Calculated properties

r2SCAN predicts that Se(Sb) in tetragonal LiMnSb (lithium manganese antimonide) (P4/nmm) (substituted fraction x = 1/8) has an a of 4.478 Å, a lattice constant c of 6.568 Å, an average distance from the impurity site to the 8 nearest atoms of 2.750 Å and a lattice volume change on a per-atom basis of -2.630 %.